{"compound": "quartz (silica)", "space_group": "P3221, no. 154", "system": "Al_Si–C_Si pair, charge +1, spin 1, about C1 symmetry, nucleus: O with 1 Si at 1.66 Å, with the most spin", "method": "DFT-HSE06", "net p-electron spin within the atom's projector augmented-wave sphere [electrons]": 0.720}